Calculated properties

Task: estimate the HSE result for Sc4S5Se (#12).
Answer: lattice constant a 16.11 Å, b lattice parameter 3.725 Å, lattice parameter c 7.668 Å, density ρ 3.136 g/cm3, mean NN distance 2.521 Å and interaxial angle β in the conventional cell 105.3 degrees

Q: What does r²SCAN give for Co2HfCSi (#63)?
A: The lattice constant a is 3.419 Å, the b lattice parameter is 10.52 Å and the lattice parameter c is 6.538 Å.

Task: estimate the r²SCAN result for an Au substitutional on Si (AuSi) in zinc-blende SiGe (x_Au = 12.5%).
Answer: lattice constant a 5.574 Å, mean distance between the dopant and its 4 nearest neighbours 2.475 Å and ΔV/V (per-atom volumes) 1.660 %

Q: What does r²SCAN give for Sc2HfNiCu2Al3 (#38)?
A: The lattice constant a is 3.506 Å, the b lattice parameter is 11.98 Å, the lattice parameter c is 6.890 Å, the density ρ is 6.141 g/cm3, the mean NN distance is 2.581 Å and the minimum atomic pair distance r_min is 2.439 Å.

Q: What does r²SCAN give for Hf3ZnO (#63)?
A: The lattice constant a is 3.350 Å, the b lattice parameter is 11.06 Å and the lattice parameter c is 8.734 Å.

Q: What does HSE give for ScCuSSe (#12)?
A: The lattice constant a is 14.12 Å, the b lattice parameter is 3.789 Å, the lattice parameter c is 6.613 Å, the density ρ is 4.580 g/cm3, the mean NN distance is 2.410 Å and the interaxial angle β in the conventional cell is 115.9 degrees.

Q: What does r²SCAN give for Pb8S5SeTe2 (#10)?
A: The lattice constant a is 7.525 Å, the b lattice parameter is 4.347 Å and the lattice parameter c is 14.40 Å.

Q: What does r²SCAN give for IrB3 (#194)?
A: The lattice constant a is 2.928 Å and the lattice parameter c is 9.192 Å.